First-principles data

DFT-HSE06 gives BiAuCs$_{2}$ (#63) a theoretical smallest direct band-gap energy E$_{g}$,dir of 1.51 eV.

r2SCAN, from the optical spectrum predicts that In$_{3}$Li$_{2}$ (#123) has a conduction-electron plasma energy of 6.81 eV.